formula  symmetry  theory  remark  enthalpy of formation [eV per atom]
TbB2  P6/mmm  r2SCAN  doubtful: it includes the strain energy of another functional's geometry  -0.64